Calculated properties

gaseous PdO2, name: palladium dioxide by ωB97M-V//ωB97X-D3(BJ) (remark: a ground state's spin is unsure; spin-contaminated) -> Pd 4d character of the excess-electron orbital in the relaxed anion 46 %, O 2p character of the excess-electron orbital in the relaxed anion 24 %, Pd 5s character of the excess-electron orbital in the relaxed anion 14 %, fraction of the relaxed anion's excess-electron orbital outside the occupied free-atom shells 15 %, r.m.s. radius of the attached electron's orbital in the geometry-optimised anion 1.5 Å